Computed values

(111) face of bare copper, ordered monolayer of the phosphonic acid C2H7O3P (R-PO(OH)2 → RPO3H* + ½ H2, R = ethyl), coverage 4.55 molecules nm⁻², 1 per surface cell | r2SCAN+rVV10 on rev-vdW-DF2 geometries (remark: not checked against measurements) | SAM formation energy per molecule vs the unfunctionalized surface and gas-phase precursor (negative if exothermic): -1.74 eV | bare-substrate work function: 4.94 eV